{"formula": "Al₃PBi₂", "sg": "P3m1", "xc": "PET-OMAD-S (machine-learned potential)", "energy of formation [eV per atom]": -0.01}